Calculations on a neutral V_Mo center in rhombohedral Mo3S3I (R-3) (28-atom host supercell, chemical potentials taken from the elemental phases) with vdW-DF-C09 (remark: doubtful: it includes the strain energy of another functional's geometry) yield a formation enthalpy of 2.46 eV. Calculations on a neutral V_Rb center (site 1 of 3) in tetragonal FrRb3Se2 (P-4m2) (24-atom host supercell, chemical potentials taken from the elemental phases) with r2SCAN meta-GGA yield a formation enthalpy of 2.62 eV.